- AlMe3 adsorbed on fluorinated bixbyite In2O3(111), with 3.4 bridging F per nm², coverage 0.56 per nm², reacted: split into AlC2H6 (on F) and CH3 (on O), 1 Al-C bond opened: RPBE-D3//r2SCAN+rVV10 (remark: not checked against measurements; electrons probably enter the slab's conduction band, so it's sensitive to the cell and method; counts from the monomer, though the vapour can be largely dimers; other products may be lower) reactive adsorption energy E_ads vs. gas-phase adsorbate (more negative = stronger binding) -2.41 eV
- adsorbed CF on clean TiN(100), coverage 0.86 per nm², reacted: split into C (on N and Ti) and F (on Ti), 1 C-F bond opened: r2SCAN+rVV10 (remark: this method missed its lab check; other products may be lower) reactive adsorption energy E_ads vs. gas-phase adsorbate (more negative = stronger binding) -5.14 eV
- (benzene)(1,3-cyclohexadiene)ruthenium adsorbed on Si0.5Ge0.5(100)-(2×1), with one H on each dimer atom, coverage 0.82 per nm², reacted: RuC12H15 (with H from the surface, on Si), 3 Ru-C bonds opened: rev-vdW-DF2//r2SCAN+rVV10 (remark: not checked against measurements; one random arrangement of the alloy; other products may be lower) reactive adsorption energy E_ads vs. gas-phase adsorbate (more negative = stronger binding) -0.52 eV
- butanal adsorbed on dried amorphous SiO2, with strained, exposed Si and 1.4 free OH per nm², coverage 0.69 per nm², reacted: its O on 1 Si, 1 of its C on 1 O, inserted into a surface bond, and in the surface 1 Si-O bond opened: r2SCAN+rVV10 (remark: this method missed its lab check; one small patch, and a learned potential made the glass; the surface is metastable, as it has a lower form; other products may be lower) reactive adsorption energy E_ads vs. gas-phase adsorbate (more negative = stronger binding) -2.50 eV
- HCl adsorbate on a bare germanium (100) substrate, p(2×2) buckled-dimer surface, coverage 0.78 per nm², reacted: split into Cl (on Ge) and H (on Ge), 1 Cl-H bond opened: ωB97M-V//r2SCAN+rVV10 (remark: the same calculation in r2SCAN+rVV10 missed its lab check; other products may be lower) reactive adsorption energy E_ads vs. gas-phase adsorbate (more negative = stronger binding) -2.05 eV
- HfCp(NMe2)3 adsorbed on hydroxylated anatase TiO2(001), with 4.7 terminal OH per nm², coverage 0.78 per nm², reacted: HfC11H24N3 (with H from the surface, on O): r2SCAN+rVV10 (remark: not checked against measurements; the real surface's reconstruction is left out; other products may be lower) reactive adsorption energy E_ads vs. gas-phase adsorbate (more negative = stronger binding) -1.87 eV
- SiH₄ adsorbed at the bare (001) face of monoclinic ZrO₂, coverage 0.93 per nm², reacted: split into SiH3 (on O and Zr) and H (on Zr), 1 Si-H bond opened: RPBE-D3//r2SCAN+rVV10 (remark: not checked against measurements; the surface is metastable, as it has a lower form; other products may be lower) reactive adsorption energy E_ads vs. gas-phase adsorbate (more negative = stronger binding) -1.19 eV
- CF₃COOH adsorbed on Cl-terminated Si(100)-(2×1) with one Cl per dimer atom, coverage 0.85 per nm², reacted: 1 of its O on 1 Si, 1 of its C on 1 Si, inserted into a surface bond, and in the surface 1 Si-Si bond opened: RPBE-D3//r2SCAN+rVV10 (remark: not checked against measurements; other products may be lower) reactive adsorption energy E_ads vs. gas-phase adsorbate (more negative = stronger binding) 0.47 eV
- Zr(NMe2)4 adsorbed on hydroxylated rutile SnO2(110), with 4.7 terminal OH and 4.7 bridging OH per nm², coverage 0.78 per nm², reacted: ZrC8H26N4 (with H2 from the surface, on O): rev-vdW-DF2//r2SCAN+rVV10 (remark: not checked against measurements; depends on the slab's thickness; other products may be lower) reactive adsorption energy E_ads vs. gas-phase adsorbate (more negative = stronger binding) -3.04 eV
- HCl on the bare 4H-SiC(11-20) surface, coverage 0.93 per nm², reacted: split into Cl (on Si) and H (on C), 1 Cl-H bond opened: HSE06-D3//r2SCAN+rVV10 (remark: the same calculation in r2SCAN+rVV10 missed its lab check; other products may be lower) reactive adsorption energy E_ads vs. gas-phase adsorbate (more negative = stronger binding) -3.37 eV
- fluorinated wz-ZnO(10-10) (11.9 F/nm²) with adsorbed MoO₂Cl₂, coverage 0.75 per nm², reacted: split into MoO2Cl (on F, O and Zn) and Cl (on Zn), 1 Mo-Cl bond opened: RPBE-D3//r2SCAN+rVV10 (remark: not checked against measurements; the surface is metastable, as it has a lower form; other products may be lower) reactive adsorption energy E_ads vs. gas-phase adsorbate (more negative = stronger binding) -0.88 eV
- Ru(0001) with adsorbed F₂ and no other surface species or termination layer, coverage 0.99 per nm², reacted: split into 2 × F (on Ru), 1 F-F bond opened: r2SCAN+rVV10 (remark: this method missed its lab check) reactive adsorption energy E_ads vs. gas-phase adsorbate (more negative = stronger binding) -6.69 eV
- PH₃/β-Si₃N₄(0001) (clean surface), coverage 0.67 per nm², reacted: split into PH2 (on Si) and H (on N), 1 P-H bond opened: rev-vdW-DF2//r2SCAN+rVV10 (remark: not checked against measurements; the surface is metastable, as it has a lower form; other products may be lower) reactive adsorption energy E_ads vs. gas-phase adsorbate (more negative = stronger binding) -2.02 eV
- iPrOH adsorbed on bare Ti(0001), coverage 0.84 per nm², reacted: split into C3H7O (on Ti) and H (on Ti), 1 O-H bond opened: vdW-DF2 (remark: the same calculation in r2SCAN+rVV10 missed its lab check; other products may be lower) reactive adsorption energy E_ads vs. gas-phase adsorbate (more negative = stronger binding) -3.59 eV
- HBr precursor or reactant on an unpassivated α-Al₂O₃(0001) surface, coverage 0.73 per nm², reacted: split into Br (on Al) and H (on O), 1 Br-H bond opened: RPBE-D3//r2SCAN+rVV10 (remark: not checked against measurements) reactive adsorption energy E_ads vs. gas-phase adsorbate (more negative = stronger binding) -2.16 eV
- SiMeCl3 adsorbed on hydroxylated monoclinic HfO2(-111), with 2.3 terminal OH and 2.3 bridging OH per nm², coverage 0.76 per nm², reacted: split into SiCH3Cl2 (on Hf and O) and Cl (on Hf), 1 Si-Cl bond opened: ωB97M-V//r2SCAN+rVV10 (remark: not checked against measurements; other products may be lower) reactive adsorption energy E_ads vs. gas-phase adsorbate (more negative = stronger binding) -2.56 eV
- MeCHO adsorbed on bare α-MoO3(010), coverage 0.77 per nm², reacted: 1 of its C on 1 O, rearranged, and in the adsorbate 1 C-H bond opened and 1 O-H bond formed: rev-vdW-DF2//r2SCAN+rVV10 (remark: other products may be lower) reactive adsorption energy E_ads vs. gas-phase adsorbate (more negative = stronger binding) -0.97 eV
- Si₂H₆ on clean CoSi₂(111) with a Si-Co-Si trilayer termination, coverage 0.91 per nm², reacted: split into SiH3 (on Co) and SiH3 (on Co and Si), 1 Si-Si bond opened: r2SCAN+rVV10 (remark: not checked against measurements; other products may be lower) reactive adsorption energy E_ads vs. gas-phase adsorbate (more negative = stronger binding) -2.40 eV
- W(110) with adsorbed MoCl₅ and no other surface species or termination layer, coverage 0.88 per nm², reacted: split into MoCl2 (on W) and 3 × Cl (on W), 3 Mo-Cl bonds opened: vdW-DF2 (remark: the same calculation in r2SCAN+rVV10 missed its lab check; other products may be lower) reactive adsorption energy E_ads vs. gas-phase adsorbate (more negative = stronger binding) -6.60 eV
- HBr* on bixbyite Y₂O₃(111) fluorinated with 3.1 bridging F per nm², coverage 0.52 per nm², reacted: split into Br (on Y) and H (on O), 1 Br-H bond opened: HSE06-D3//r2SCAN+rVV10 (remark: not checked against measurements; other products may be lower) reactive adsorption energy E_ads vs. gas-phase adsorbate (more negative = stronger binding) -3.02 eV
- Mo(110) with adsorbed AsH₃ and no other surface species or termination layer, coverage 0.89 per nm², reacted: split into As (on Mo) and 3 × H (on Mo), 3 As-H bonds opened: rev-vdW-DF2 (remark: the same calculation in r2SCAN+rVV10 missed its lab check; other products may be lower) reactive adsorption energy E_ads vs. gas-phase adsorbate (more negative = stronger binding) -4.91 eV
- GaMe3 adsorbed on fluorinated β-Ga2O3(010), with 2.9 terminal F and 8.7 bridging F per nm², coverage 0.73 per nm², reacted: split into GaC2H6 (on F) and CH3 (on Ga), 1 Ga-C bond opened: rev-vdW-DF2//r2SCAN+rVV10 (remark: not checked against measurements; the surface is metastable, as it has a lower form; other products may be lower) reactive adsorption energy E_ads vs. gas-phase adsorbate (more negative = stronger binding) -2.47 eV
- AlMe3 adsorbed on Pt(111), with a quarter layer of O in fcc hollows (2×2), coverage 0.94 per nm², reacted: split into AlC2H6 (on O and Pt) and CH3 (on O), 1 Al-C bond opened: rev-vdW-DF2 (remark: not checked against measurements; counts from the monomer, though the vapour can be largely dimers; other products may be lower) reactive adsorption energy E_ads vs. gas-phase adsorbate (more negative = stronger binding) -3.67 eV
- SiMe2(NMe2)2 adsorbed on bare AlN(10-10), coverage 1.08 per nm², reacted: split into SiC4H12N (on Al and N) and C2H6N (on Al), 1 Si-N bond opened: ωB97M-V//r2SCAN+rVV10 (remark: not checked against measurements; other products may be lower) reactive adsorption energy E_ads vs. gas-phase adsorbate (more negative = stronger binding) -4.32 eV
- trimethyl(pyrrolidino)silane adsorbed on bare RuO2(110), coverage 0.85 per nm², reacted: its Si on 1 O, rearranged, and in the adsorbate 1 Si-C bond opened and 1 C-N bond formed: r2SCAN+rVV10 (remark: this method missed its lab check; the slab's magnetism is unchecked; the slab's magnetism is probably much exaggerated; other products may be lower) reactive adsorption energy E_ads vs. gas-phase adsorbate (more negative = stronger binding) -2.90 eV
- F2 adsorbed on bare Cu2O(111), coverage 0.81 per nm², reacted: split into 2 × F (on Cu), 1 F-F bond opened: HSE06-D3//r2SCAN+rVV10 (remark: not checked against measurements; the gap nearly closes, so it's sensitive to the cell and method; distant slab atoms move, so it may depend on the cell's size; the surface is metastable, as it has a lower form) reactive adsorption energy E_ads vs. gas-phase adsorbate (more negative = stronger binding) -5.70 eV
- BuSH adsorbed on bare θ-TaN(0001), ending in Ta, coverage 1.12 per nm², reacted: split into C4H8 (on Ta), S (on Ta) and 2 × H (on Ta), 1 S-C, 1 C-H and 1 S-H bonds opened: r2SCAN+rVV10 (remark: this method missed its lab check; the surface is metastable, as it has a lower form; other products may be lower) reactive adsorption energy E_ads vs. gas-phase adsorbate (more negative = stronger binding) -6.78 eV
- NF₃ on the hydroxylated (0001) surface of hexagonal La₂O₃ carrying 10.0 OH groups per nm², coverage 0.83 per nm², reacted: split into NF2 (unbound) and F (on La), 1 F-N bond opened: ωB97M-V//r2SCAN+rVV10 (remark: not checked against measurements; one of several forms of this termination; the surface is metastable, as it has a lower form; other products may be lower) reactive adsorption energy E_ads vs. gas-phase adsorbate (more negative = stronger binding) -0.30 eV
- SiCl2 adsorbed on bare Rh(111), coverage 1.01 per nm², reacted: split into SiCl (on Rh) and Cl (on Rh), 1 Si-Cl bond opened: r2SCAN+rVV10 (remark: this method missed its lab check; other products may be lower) reactive adsorption energy E_ads vs. gas-phase adsorbate (more negative = stronger binding) -4.59 eV
- GeH₄ on unpassivated NiSi(010) in Pnma notation (short axis = b), coverage 0.89 per nm², reacted: split into GeH3 (on Ni and Si) and H (on Si), 1 Ge-H bond opened: vdW-DF2 (remark: not checked against measurements; the product may have another structure in this method; the thin slab distorts; the surface is metastable, as it has a lower form; other products may be lower) reactive adsorption energy E_ads vs. gas-phase adsorbate (more negative = stronger binding) -0.66 eV
- O* on GaAs(110) (1 OH per top-layer Ga, 1 H per top-layer As), coverage 0.74 per nm², reacted: OH (with H from the surface, on As): r2SCAN+rVV10 (remark: not checked against measurements; the surface is metastable, as it has a lower form; other products may be lower) reactive adsorption energy E_ads vs. gas-phase adsorbate (more negative = stronger binding) -5.19 eV
- adsorbed SiH₂ on clean RuAl(110), coverage 1.00 per nm², reacted: split into SiH (on Ru) and H (on Ru), 1 Si-H bond opened: RPBE (remark: the same calculation in r2SCAN+rVV10 missed its lab check; other products may be lower) reactive adsorption energy E_ads vs. gas-phase adsorbate (more negative = stronger binding) -4.23 eV